Simulation summary

When a Si dangling bond (backed by three Si, a centre of the Pb family) near the interface of model 3 of the SiO2/Si(001) interface (0.9 Å into the Si from interface 1, total charge 0, reaction: Si-H + HF → Si-F + H2) is calculated with HSE06 + transition-state theory with a kT/h prefactor (remark: one path at one site in one model; the products have a lower arrangement; not checked against measurements), the log10(k_reverse [s⁻¹]) at 125 °C, incl. ZPE is -11.3 and the log10(k_reverse [s⁻¹]) at 400 °C, incl. ZPE is -1.2.

We ran r2SCAN+rVV10//rev-vdW-DF2 on the SiH2I2* → SiHI2* + H* step on Si-terminated t-MoSi2(112) at a C6H6 precoverage of 1.8 nm⁻² (in-plane cell area 1.65 nm²) (remark: the same calculation in rev-vdW-DF2 missed its lab check on clean surfaces' barriers; an adsorbed state may be short-lived) and found that its reverse E_a relative to isolated adsorbed products is 1.31 eV.

When an aluminum–aluminum defect pair (AlGa–AlGa) in GaN (charge 0, atom: N with 2 Al at 1.90 to 1.91 Å and 2 Ga at 1.96 Å, 1.9 Å from the defect) is calculated with r2SCAN ΔSCF (remark: such values missed their lab check), the binding-energy shift of the N 1s photoemission peak from its position in the defect-free material is -0.14 eV, the N 1s initial-state CLS vs. defect-free bulk is -0.38 eV and the final-state contribution to the N 1s core-level shift relative to the perfect crystal is 0.24 eV.

When a C atom (bonded to H, 2 C and Ru; C-C 1.44 to 1.51 Å, C-Ru 2.15 Å; one of 2 alike) of intact adsorbed (benzene)(1,3-cyclohexadiene)ruthenium on pristine W(110) (adsorption density 0.88 nm⁻²) is calculated with PBEsol ΔSCF on r2SCAN+rVV10 geometries (remark: not checked against measurements; partly dissociated, with a bond stretched by over 18%), the core-level C 1s binding-energy shift (relative to C bonded to H, 2 C and Ru in gaseous Ru(C6H6)(chd), a weighted mean over 7 such atoms, after adding the adsorbate-free surface's work function) is -0.97 eV.

When the band of the antisymmetric C-H stretch of CH3 bonded to Si (6 modes per cell) at the reacting site after the step O-H* + SiMe3(NMe2) → O-SiMe3* + HNMe2 on AlN(10-10) surface with each top-layer Al capped by one OH and each top-layer N by one H (in-plane cell area of 0.9 nm²) is calculated with r2SCAN+rVV10 (remark: the product may have lower forms), the average bond length for the stretching mode is 1.095 angstrom and the Cartesian harmonic force constant k coupling the two atoms along their bond is 29.9 eV/Å².

When Nb diffusion in bulk fcc Rh is calculated with RPBE (remark: the same calculation in r2SCAN missed its lab check), the E(substitutional Nb) − E(most stable Nb state there) is 0.00 eV and the E(Nb_Rh + V_Rh pair) − E(most stable Nb state there) is 1.59 eV.

When the band of the Si-N stretch of NH2 bonded to Si (mixed with the motion of the slab's own bonds; rock of NH2 bonded to Si; 7 modes per cell) at the reacting site after the step N-MoF5* + N2H4 → N-MoF4(NHNH2)* + HF (earlier: MoF6 binds at N-H and loses F as HF; one surface proton had also moved) on β-Si3N4(0001) with surface densities of 6.0 nm⁻² for NH2 and 6.0 nm⁻² for NH (in-plane cell area of 1.5 nm²) is calculated with r2SCAN+rVV10 (remark: not checked against measurements; the product may have lower forms), the surface-normal component of the infrared intensity per cell is 54 km/mol.

We ran r2SCAN ΔSCF on Ir on Ga's site in zinc-blende GaP (F-43m) (charge +2, atom: Ga with 4 P at 2.35 to 2.43 Å, 3.9 Å from the defect) (remark: such values missed their lab check, which had only other elements; one k-point can split like atoms by about 0.3 eV) and found that its binding-energy shift of the Ga 2p photoemission peak from its position in the defect-free material is 0.48 eV, its Ga 2p initial-state CLS vs. defect-free bulk is 0.55 eV and its final-state contribution to the Ga 2p core-level shift relative to the perfect crystal is -0.07 eV.

We ran PBEsol on HSE06 geometries on a tungsten–lanthanum defect pair (WHf–LaHf) in m-HfO2 (charge +2, spin 1/2, about C1 symmetry, nucleus: La with 7 O at 2.30 to 2.42 Å, part of the defect, 4.38 Å from the atom with the most spin) and found that its spin-up minus spin-down electron count in the atom's Voronoi cell is 0.026 electrons.

When the Ru-doped Σ7 (321)[-111] symmetric tilt grain boundary of fcc Ir (occupying Ir lattice sites, 1.21 solutes per nm²) is calculated with PBEsol+SOC + Landauer transport (remark: the same calculation in r2SCAN missed its lab check on pure metals' clean boundaries; the solute hardly binds there; the solute's site lies off the boundary plane; may not be converged), the added area-specific resistance vs. the undoped boundary is 0.018 fΩ m², the RA product is 0.761 fΩ m², the electron reflection coefficient R (mean) is 59.3 % and the ballistic Landauer conductance per unit area is 0.7787 ×10¹⁵ S/m².

We ran DFT-HSE06 on O_i near the Al2O3/GaAs(001) interface with Ga termination (2.4 Å into the GaAs from interface 2, the lower cation-terminated (001) face of GaAs against Al2O3, bonded to 1 As + 1 Ga at charge 0, bonded to 4 Ga at charge -2) (remark: one site in one model; its depth differs with its charge) and found that its total spin moment in charge state -2 is 0.00 μ_B, its nearest-neighbour distance of the O atom (O–Ga), q = -2 is 1.992 angstrom and its IAO partial charge on O (charge state -2) is -0.80 e.

We ran HISS on an O vacancy holding one H in amorphous In-Si oxide (In:Si = 14:1) (remark: a learned potential made the glass; not checked against measurements) and found that its standard deviation over vacancy sites of the energy change per H on trapping H from H2 gas, charge +2 for the empty and +1 for the filled vacancy, Fermi level at the conduction band minimum (CBM) is 0.28 eV.

When the pre-reaction complex of the gas-phase ligand exchange InF3 + SiH(CH3)3 → InHF2 + SiF(CH3)3 (multiplicity = 1) is calculated with ωB97X-D3(BJ), the separation of the silicon and fluorine atoms between which the reaction forms a bond is 3.36 angstrom and the silicon-fluorine bond order from Mayer analysis for the bond that the reaction forms is 0.02.

We ran PBEsol on rescaled r2SCAN geometries on an isolated [001] wire in vacuum, 0.59 nm in diameter, of Si2Zr (#63) (Zr2Si4 per period, 6 atoms in total) and found that its largest local magnetic moment on any atom is 0.27 μ_B, its minimum atomic magnetic moment m_min (negative when opposite to the largest moment) is 0.01 μ_B and its net magnetic moment per 6-atom cell (sum of atomic moments) is 0.58 μ_B.

When the reaction Al-O + HCl → Al-Cl + H-O of one molecule with one Al-O bond in Al3O3N with an amorphous structure (at one 1.76 Å bond picked as typical, with the attacked Al bonded to 2 O and 2 N, and the leaving O to 3 Al at angles of 93° and 137° to the bond, at the transition state) is calculated with r2SCAN+rVV10 (remark: a learned potential made the glass; other bonds change too; the attacked bond doesn't fully break), the imaginary normal-mode frequency with the remainder of the glass matrix immobilized is 349 1/cm, the r(Al_attacked–O_leaving) is 1.82 angstrom, the distance of the molecule's chlorine atom from the attacked aluminum atom is 2.71 angstrom, the distance between the Cl of the molecule and the transferred H is 1.34 angstrom and the O(leaving)–H(transferred) distance is 1.55 angstrom.

We ran DFT-PBEsol on randomly distributed Ta_Mo substitutional defects in Mo (#229) (N_defects/N_sites = 25.0/100) and found that its mass density is 12.4 g/cm^3 and its volumetric strain with respect to the ideal crystal with an equal number of sites (error bar of at least 0.5 percentage points) is 3.2 %.

We ran HSE06 on r2SCAN geometries on an In atom (bonded to 5 O; 3.56 Å from the defect) at an O vacancy (charge +2; the missing O was bonded to 1 In and 2 Ga; nearest metals Ga at 2.1 Å, In at 2.3 Å, Ga at 2.4 Å, Ga at 3.0 Å and In at 3.5 Å) in amorphous In-Ga-O with In:Ga = 1:1 (remark: such values missed their lab check, which had only other elements; a learned potential made the glass) and found that its QCC C_Q for In-115 is -253 MHz.

We ran r2SCAN molecular dynamics on the recoil ejection of AlF from the surface of initially clean Al(110) with 6.7 F atoms added per nm² (recoil of 4.446 eV along the outward normal given to the entire AlF group with the ligands it shares with neighbours, 7 Al–Al and 1 F–Al surface bonds, Al 3.85 Å beneath the top atom, cell area 0.90 nm², 0 K, one trajectory) and found that its kinetic energy of the AlF centre-of-mass motion normal to the surface after 13.79 fs is 3.59 eV, its kinetic energy of the AlF centre-of-mass motion normal to the surface after 26.03 fs is 2.35 eV, its kinetic energy of the AlF centre-of-mass motion normal to the surface after 47 fs is 0.98 eV, its kinetic energy of the AlF centre-of-mass motion normal to the surface after 79.69 fs is 0.25 eV, its kinetic energy of the AlF centre-of-mass motion normal to the surface after 128.72 fs is 0.34 eV and its kinetic energy of the AlF centre-of-mass motion normal to the surface after 171.22 fs is 0.27 eV.

When a carbon–beryllium defect pair (CB–BeB) in zinc-blende BN (charge state 0, Cs symmetry) is calculated with HSE06 at r2SCAN's lattice, the mean separation of the defect's carbon atom from 4 neighbouring nitrogen atoms is 1.499 angstrom and the mean separation of the defect's beryllium atom from 4 neighbouring nitrogen atoms is 1.652 angstrom.

When an O atom (bonded to 3 In and 1 Zn at 2.00 to 2.22 Å) in a-InGaZnO (In:Ga:Zn = 5:1:3) (defect-free, melt-quenched sample 6) is calculated with DFT-r2SCAN (remark: such values missed their lab check; a learned potential made the glass), the C_Q (e²qQ/h) of ¹⁷O is 4.60 MHz and the electric-field-gradient (EFG) asymmetry η is 0.73.

We ran harmonic transition-state theory on optB88-vdW//rev-vdW-DF2 on the reaction HCOOH* → COOH* + H* on Ru(10-15) precovered with 1.8 (Cp) per nm² (1.69 nm² cell) (remark: the same calculation in rev-vdW-DF2 missed its lab check on clean surfaces' barriers; any barrier to entering the layer is left out; no saddle, as the path falls straight to the products) and found that its log10 γ (reaction probability per gas-phase collision with the surface, no blocking by the layer, 300 °C) is 0.0.

When the etch step (*NH)2(*O)SiF + HF(g) + H2O(g) → (*NH)2SiF2 + *OH + H2O(g) (HF breaking the Si-O back bond, with H2O as the proton's relay; NH in place of two of the site's O neighbours) on α-cristobalite SiO2(101) with 4.9 single silanols per nm² (1.63 nm² cell) is calculated with r2SCAN+rVV10, the highest occupied level of the slab relative to the vacuum level before reaction is -7.33 eV, the lowest unoccupied level of the slab relative to the vacuum level before reaction is -1.48 eV, the vacuum-aligned highest occupied level of the product slab, free of gaseous products is -7.37 eV and the E_LUMO − E_vac of the slab (after the step, any gaseous product desorbed) is -1.50 eV.

When sodium on the indium site (NaIn) in InP (charge -1, spin 1/2, about C3v symmetry, nucleus: In with 4 P at 2.55 to 2.56 Å, 4.52 Å from the atom with the most spin, mean of 3 alike) is calculated with DD-PBE0 on HSE06 geometries (remark: the isotropic part lacks core polarization), the ¹¹⁵In isotropic hyperfine constant is -16.1 MHz and the ¹¹⁵In dipolar hyperfine coupling T (A∥ = A_iso + 2T) is -0.41 MHz.

We ran optB88-vdW on rev-vdW-DF2 geometries on an ordered monolayer of the sulfonic acid C18H38O3S (R-SO3H → RSO3* + H*, R = octadecyl, H* on a surface anion) on clean hexagonal La2O3(0001) (molecular coverage 2.99 nm⁻², 2 per periodic cell) (remark: not checked against measurements; includes a rearrangement of the surface) and found that its energy change per molecule on reaction of the gas with the uncoated surface (negative if energy is released) is -4.77 eV.